Calculated properties

r2SCAN+rVV10 gives initially adsorbate-free Si(111)-(2×2) with adatoms and rest atoms, bearing 2.0 adsorbed HF per nm² (A = 1.53 nm² per surface cell) (remark: a rebuilt layer, which a real surface needn't reach; from a provisional projection) a mean H-Si ICOHP (added H bonded to 1 Si) of -5.96 eV and a mean H-Si bond order ICOBI (added H bonded to 1 Si) of 0.94.